Ni3(AsO4)2 [Cmce] by r2SCAN+U → G-modulus 76 GPa, tensile modulus 196 GPa
Zr$_{3}$Pd$_{4}$Bi$_{4}$ [P$\bar{4}$3m] by r2SCAN meta-GGA → mass per unit volume 9.53 g/cm³, formation energy ΔE$_{cp}$ relative to the most competing phases 34 meV atom⁻¹, cohesive energy (E$_{coh}$) 4.44 eV per atom